Computed values

melt-quenched amorphous InGaZnO4 (quench rate 3 K/ps), O atom (bonded to 1 Ga and 2 Zn; 3.83 Å from the defect) at interstitial H (charge -1; as a hydroxyl; nearest metals Zn at 2.5 Å, Ga at 2.7 Å, Ga at 2.8 Å, Zn at 2.8 Å and In at 2.9 Å) by LAK on r²SCAN geometries (remark: such values missed their lab check; a learned potential made the glass; metals trap two of the electrons, and in HSE06 such forms are almost never as stable as charge +1) -> ¹⁷O NMR quadrupolar coupling parameter C_Q 4.78 MHz
amorphous In-Ga-Zn-O (In:Ga:Zn = 2:1:1), O atom (bonded to 3 In and 1 Zn at 2.01 to 2.13 Å), defect-free, melt-quenched sample 2 by r²SCAN with semicore states (remark: such values missed their lab check; a learned potential made the glass) -> ¹⁷O NMR quadrupolar coupling parameter C_Q -1.48 MHz